DFT results

A (100)-oriented surface of tetragonal BaSr₂CaSb₂O (I4mm) (4.9 Å thick) was studied in r²SCAN, where its VBM depth below vacuum equals 2.57 eV.
Within GGA-PBEsol, an ultrathin sheet of GeBiSbTe₄ is found to have a VBM depth below vacuum of 4.97 eV.
A (010)-oriented surface of orthorhombic AuGaSe₂ (Pna2₁) (8.5 Å thick) was studied in GGA-PBEsol, where its VBM depth below vacuum equals 5.54 eV.
Within r2SCAN+rVV10+SOC, a (112̄0)-oriented surface of trigonal Pb₂SnSTe₂ (P3m1) (6.6 Å thick) is found to have a VBM depth below vacuum of 4.62 eV.
The (010) surface of InBiS2 (C2/m) (7.4 Å film) was studied in r2SCAN+SOC, where its VBM depth below vacuum equals 4.96 eV.
The (100) surface of MgTl2SiTe4 (I-42m) (4.2 Å film) was studied in TM, where its VBM depth below vacuum equals 5.35 eV.
A (112̄0)-oriented surface of hexagonal LaPdAs (P6₃/mmc) (8.7 Å thick) was studied in HSE (remark: doubtful: this k-mesh is coarse for a metal), where its VBM depth below vacuum equals 3.63 eV.
Within HSE, the (11-20) surface of SrCu2Sn (R-3m) (4.4 Å film) (remark: doubtful: this k-mesh is coarse for a metal) is found to have a VBM depth below vacuum of 3.63 eV.
A (010) film of Li2TlCl3 (about 8 Å thick (on the ordered crystal's own axes), with Cs for the outermost Tl) was studied in HSE, where its VBM depth below vacuum equals 6.42 eV.
A (010)-oriented surface of monoclinic SrCuBiSe₃ (P2₁/m) (8.2 Å thick) was studied in r²SCAN, where its VBM depth below vacuum equals 4.61 eV.
Within r²SCAN, a (100)-oriented surface of tetragonal Sc₂InN₃ (P4/nmm) (9.6 Å thick) is found to have a VBM depth below vacuum of 3.61 eV.
A (100)-oriented surface of monoclinic AcHO₂ (P2₁) (12.7 Å thick) was studied in HSE, where its VBM depth below vacuum equals 5.30 eV.
Within N12, a (100)-oriented surface of tetragonal Ag₂CdGeS₄ (I4̄2m) (13.9 Å thick) is found to have a VBM depth below vacuum of 5.97 eV.
A (112̄0)-oriented surface of trigonal CsCaSbBr₆ (P312) (7.3 Å thick) was studied in r²SCAN, where its VBM depth below vacuum equals 6.93 eV.
Within HSE, the (101) surface of LaZnPO (P4/nmm) (7.3 Å film) is found to have a VBM depth below vacuum of 3.27 eV.
Within HISS, an ultrathin sheet of VPt₃S₂Se₆ is found to have a VBM depth below vacuum of 6.31 eV.